First-principles data

We ran ωB97X-D3(BJ) on gaseous SiF3(Me-amd)⁻ (doublet, anion of: (N,N'-dimethylacetamidinato)trifluorosilane) (remark: the ion is at best metastable) and found that its smallest F-Si-N angle is 93 degrees, its largest F-Si-N angle is 165 degrees and its N-Si-N angle is 72 degrees.